DFT results

compound; symmetry; system; functional; IP [eV]
ScNbO4; C2/m; (110) surface, 3.7 Å film; HISS+SOC; 8.74
KO3I; P21/m; (010) surface, 12.7 Å film; vdW-DF2; 6.32
orthorhombic ZnBaOS; Pca2_1, orthorhombic; (100) facet, slab thickness = 6.2 Å; PBEsol; 4.12
orthorhombic NbAgRb2S4; Fddd, orthorhombic; (010) facet, slab thickness = 13.5 Å; r²SCAN; 5.01
YLi3As2; -; (10-10)-oriented film, roughly 11 angstroms thick, using the ordered phase's crystallographic axes, outermost lithium atoms replaced by sodium; HSE06; 3.23
monoclinic AlB2P2As; C2, monoclinic; (100) facet, slab thickness = 10.3 Å; vdW-DF3-opt1; 5.00
tetragonal VGdO4; I4_1/a, tetragonal; (001) facet, slab thickness = 8.5 Å; BEEF-vdW; 7.46
orthorhombic CdCaBaAs2; Cmc2_1, orthorhombic; (100) facet, slab thickness = 4.4 Å; TM; 2.63
monoclinic Pt3Ti2Se10; C2/m, monoclinic; 2D form, 2-layer; r2SCAN+D3(BJ); 5.32
AuAgCl4; -; neutral V_Cl (1-fold site) in a sheet, supercell of 36 atoms; HSE06; 7.61
NbOBr2; P-1; sheet, 1 layer; TM; 5.74
trigonal CaCsSbCl6; P312, trigonal; (11-20) facet, slab thickness = 14.0 Å; HSE12; 7.43